DFT results

- LiTi2O4 [P2/m]: r²SCAN+U states at the Fermi level per eV per atom of its element (Ti 3d) 0.19, states at the Fermi level per eV per atom of its element (O 2p) 0.013
- Ca2YRh [Amm2]: r²SCAN+rVV10 states at the Fermi level per eV per atom of its element (Ca 3d) 0.45, states at the Fermi level per eV per atom of its element (Y 4d) 0.58, states at the Fermi level per eV per atom of its element (Rh 4d) 0.19
- La7IrPt4 [Cm]: r2SCAN meta-GGA states at the Fermi level per eV per atom of its element (La 5d) 0.78, states at the Fermi level per eV per atom of its element (La 4f) 0.086, states at the Fermi level per eV per atom of its element (Ir 5d) 0.098, states at the Fermi level per eV per atom of its element (Pt 5d) 0.071
- Y3Al4Si2 [P-62m]: r2SCAN meta-GGA states at the Fermi level per eV per atom of its element (Y 4d) 0.70, states at the Fermi level per eV per atom of its element (Al 3p) 0.16, states at the Fermi level per eV per atom of its element (Si 3p) 0.099
- As4HfNi3PdZr2 [Pm]: r2SCAN meta-GGA states at the Fermi level per eV per atom of its element (Hf 5d) 0.20, states at the Fermi level per eV per atom of its element (Zr 4d) 0.27, states at the Fermi level per eV per atom of its element (Ni 3d) 0.17, states at the Fermi level per eV per atom of its element (Pd 4d) 0.088, states at the Fermi level per eV per atom of its element (As 4s) 0.006, states at the Fermi level per eV per atom of its element (As 4p) 0.072
- BaAu10In [Pmmm]: r2SCAN meta-GGA states at the Fermi level per eV per atom of its element (Ba 5d) 0.38, states at the Fermi level per eV per atom of its element (Au 5d) 0.10, states at the Fermi level per eV per atom of its element (In 5s) 0.16, states at the Fermi level per eV per atom of its element (In 5p) 0.80
- GeHfRu [P-62m]: r2SCAN meta-GGA states at the Fermi level per eV per atom of its element (Hf 5d) 0.36, states at the Fermi level per eV per atom of its element (Ru 4d) 0.48, states at the Fermi level per eV per atom of its element (Ge 4s) 0.014, states at the Fermi level per eV per atom of its element (Ge 4p) 0.16
- NbNi4Al [C2/m]: r2SCAN meta-GGA states at the Fermi level per eV per atom of its element (Nb 4d) 1.00, states at the Fermi level per eV per atom of its element (Ni 3d) 0.68, states at the Fermi level per eV per atom of its element (Al 3p) 0.35
- Hf2Pd3Pt [P4mm]: r2SCAN meta-GGA states at the Fermi level per eV per atom of its element (Hf 5d) 0.90, states at the Fermi level per eV per atom of its element (Pd 4d) 0.15, states at the Fermi level per eV per atom of its element (Pt 5d) 0.18
- BiCo2Sc6 [Immm]: r2SCAN meta-GGA states at the Fermi level per eV per atom of its element (Sc 3d) 0.62, states at the Fermi level per eV per atom of its element (Co 3d) 0.39, states at the Fermi level per eV per atom of its element (Bi 6s) 0.012, states at the Fermi level per eV per atom of its element (Bi 6p) 0.065
- In2MnPd9 [P4/mmm]: r2SCAN meta-GGA states at the Fermi level per eV per atom of its element (Mn 3d) 0.20, states at the Fermi level per eV per atom of its element (Pd 4d) 0.68, states at the Fermi level per eV per atom of its element (In 5s) 0.15, states at the Fermi level per eV per atom of its element (In 5p) 0.14
- Sr7CaMn2Fe6O24 [Amm2]: r²SCAN+U states at the Fermi level per eV per atom of its element (Sr 4d) 0.004, states at the Fermi level per eV per atom of its element (Ca 3d) 0.004, states at the Fermi level per eV per atom of its element (Mn 3d) 0.072, states at the Fermi level per eV per atom of its element (Fe 3d) 0.10, states at the Fermi level per eV per atom of its element (O 2p) 0.16
- C3CrY3 [Cmcm]: r2SCAN meta-GGA states at the Fermi level per eV per atom of its element (Y 4d) 0.48, states at the Fermi level per eV per atom of its element (Cr 3d) 0.42, states at the Fermi level per eV per atom of its element (C 2p) 0.066
- Ge2NiSn3Y3 [P-62m]: r2SCAN meta-GGA states at the Fermi level per eV per atom of its element (Y 4d) 0.70, states at the Fermi level per eV per atom of its element (Ni 3d) 0.55, states at the Fermi level per eV per atom of its element (Sn 5s) 0.10, states at the Fermi level per eV per atom of its element (Sn 5p) 0.31, states at the Fermi level per eV per atom of its element (Ge 4s) 0.080, states at the Fermi level per eV per atom of its element (Ge 4p) 0.33
- In4Pd15V [P4/mmm]: r2SCAN meta-GGA states at the Fermi level per eV per atom of its element (V 3d) 1.29, states at the Fermi level per eV per atom of its element (Pd 4d) 0.58, states at the Fermi level per eV per atom of its element (In 5s) 0.15, states at the Fermi level per eV per atom of its element (In 5p) 0.16
- Ba2BiIrN [P4/mmm]: r²SCAN+rVV10 states at the Fermi level per eV per atom of its element (Ba 5d) 0.12, states at the Fermi level per eV per atom of its element (Ir 5d) 0.53, states at the Fermi level per eV per atom of its element (Bi 6s) 0.015, states at the Fermi level per eV per atom of its element (Bi 6p) 0.44, states at the Fermi level per eV per atom of its element (N 2p) 0.27
- RhZn5 [Immm]: r2SCAN meta-GGA states at the Fermi level per eV per atom of its element (Rh 4d) 0.33, states at the Fermi level per eV per atom of its element (Zn 3d) 0.005
- MgNi4P2 [P42/mnm]: r2SCAN meta-GGA states at the Fermi level per eV per atom of its element (Ni 3d) 0.52, states at the Fermi level per eV per atom of its element (P 3p) 0.37
- Mg6PdSn2 [P-62m]: r2SCAN meta-GGA states at the Fermi level per eV per atom of its element (Pd 4d) 0.060, states at the Fermi level per eV per atom of its element (Sn 5s) 0.029, states at the Fermi level per eV per atom of its element (Sn 5p) 0.62
- Hf2IrSi2 [Immm]: r2SCAN meta-GGA states at the Fermi level per eV per atom of its element (Hf 5d) 0.77, states at the Fermi level per eV per atom of its element (Ir 5d) 0.63, states at the Fermi level per eV per atom of its element (Si 3p) 0.12
- AuBa2Ga5 [Cmcm]: r2SCAN meta-GGA states at the Fermi level per eV per atom of its element (Ba 5d) 0.46, states at the Fermi level per eV per atom of its element (Au 5d) 0.066, states at the Fermi level per eV per atom of its element (Ga 4s) 0.030, states at the Fermi level per eV per atom of its element (Ga 4p) 0.38
- Co3NNi [Pm-3m]: r2SCAN meta-GGA states at the Fermi level per eV per atom of its element (Co 3d) 1.06, states at the Fermi level per eV per atom of its element (Ni 3d) 1.45, states at the Fermi level per eV per atom of its element (N 2p) 0.15
- CsF9V3 [P6/mmm]: r²SCAN+U states at the Fermi level per eV per atom of its element (V 3d) 1.08, states at the Fermi level per eV per atom of its element (F 2p) 0.042
- AlLaSi [I41md]: r2SCAN meta-GGA states at the Fermi level per eV per atom of its element (La 5d) 0.17, states at the Fermi level per eV per atom of its element (La 4f) 0.028, states at the Fermi level per eV per atom of its element (Al 3p) 0.060, states at the Fermi level per eV per atom of its element (Si 3p) 0.046